{"compound": "In-Ga-Zn oxide (amorphous, 3:1:1 metal atomic ratio)", "system": "O atom (bonded to 2 In and 3 Zn; to 2 In and 2 Zn without the defect; 2.66 Å from the defect) at interstitial H (charge -1; as H on metal; nearest metals In at 1.8 Å, Zn at 1.9 Å, Ga at 2.7 Å, In at 2.9 Å and In at 3.3 Å)", "method": "r2SCAN", "remark": "not checked against measurements; a learned potential made the glass; usually not the lowest form at this charge; without the cell's charged background, about 0.2 eV higher per unit of positive charge; with the core hole its sign may differ", "initial-state O 1s binding energy relative to the average for oxygen in the defect-free film [eV]": -0.47, "initial-state contribution to the O 1s binding energy shift, referenced to the same atom with no defect present [eV]": -0.36}
{"compound": "Si", "system": "(C_{Si} + As_{Si}) complex, charge -1, atom: Si with 1 C at 1.87 Å and 3 Si at 2.34 to 2.42 Å, 1.9 Å from the defect", "method": "PBEsol ΔSCF on r2SCAN geometries", "remark": "such values missed their lab check; one k-point can split like atoms by about 0.3 eV; the frozen core may make Si's shifts 10 to 20% too large", "Si 2p binding energy shift with respect to the pristine bulk [eV]": -0.01}
{"compound": "SiF(NHSiH3)3 + H2O reaction yielding SiH3(NH2) + SiF(OH)(NHSiH3)2 in water", "system": "1 molar in pure water, molecules treated as undissociated, explicit solvent omitted", "method": "LC-ωPBE-D3(BJ)/SMD//B3LYP-D4", "remark": "checked against only a few measurements", "Gibbs free energy change for the reaction at 25 °C [kJ/mol]": -27.7}
{"compound": "clean Mo(110)", "system": "MoO2Br2 adsorbed on a full inhibitor layer of acetylacetone (enol) (bound by Hacac → C5H7O2* + ½ H2; 3.3 per nm²), 1.54 nm² supercell", "method": "transition-state theory on r2SCAN+rVV10", "remark": "not checked against measurements; it binds more strongly between the inhibitors; rates may be too high at low temperature; the adsorbed precursor is ionized, so this holds only at about one per cell; with estimated vibrations", "activation energy for molecular desorption from the Arrhenius equation at 400 °C [eV]": 0.71, "log10 A (s⁻¹), molecular desorption, 400 °C": 17.0, "log10 k_des (k_des in s⁻¹) for desorption of the intact molecule at 250 °C": 10.1, "log10 k_des (k_des in s⁻¹) for desorption of the intact molecule at 400 °C": 11.7, "log10 k_des (k_des in s⁻¹) for desorption of the intact molecule at 550 °C": 12.6}